r²SCAN + SOC gives electron transport in inverse spinel magnesium gallium oxide (space group Imma) a S at carrier concentration 1e+18 cm⁻³ and T = 900 K of -477 μV/K, a S at carrier concentration 1e+19 cm⁻³ and T = 900 K of -282 μV/K and a S at carrier concentration 1e+20 cm⁻³ and T = 900 K of -114 μV/K.
r²SCAN + SOC predicts that electron transport in Zn$_2$NBr (space group Pna2$_1$) has a S at carrier concentration 1e+18 cm⁻³ and T = 900 K of -454 μV/K, a S at carrier concentration 1e+19 cm⁻³ and T = 900 K of -261 μV/K and a S at carrier concentration 1e+20 cm⁻³ and T = 900 K of -100 μV/K.